double perovskite WCoBa2O6, neutral V_O, periodic cell with 30 atoms / PBEsol / mean outward relaxation of the nearest neighbours around the defect: 0.108 Å / largest displacement of a host atom: 0.167 Å
Ti2CN [C2/m], (010) surface, 6.0 Å film / PBEsol / mean nearest-neighbour (NN) spacing: 1.999 Å / height difference between the highest and lowest nuclei in the film: 4.557 Å / smallest interatomic separation: 1.946 Å
ZrPtSi [Pnma], neutral Si-on-Pt antisite, 24-atom cell, from the pure elements / r2SCAN / defect formation energy: 2.40 eV
GaScCu2O4 [No. 164], neutral V_Ga, periodic cell with 32 atoms / PBE / mean outward relaxation of the nearest neighbours around the defect: 0.191 Å / largest displacement of a host atom: 0.213 Å
rutile SnO2(110) surface [No. 136], 10.2 Å slab / PBE+D3(BJ) (remark: doubtful: it includes the strain energy of another functional's geometry) / γ_surf: 1.41 J m⁻²
zinc-blende ZnTe, neutral Te_i, Te-rich case, periodic cell with 32 atoms / MACE-MPA-0 (machine-learned potential) / defect formation energy: 2.51 eV
orthorhombic ScLaO3 / PBE (remark: doubtful: it includes the strain energy of another functional's geometry) / E_f: -3.61 eV/atom
Ga6TeSe2S3, 2D sheet / r2SCAN (remark: doubtful) / CBM depth below vacuum: 3.87 eV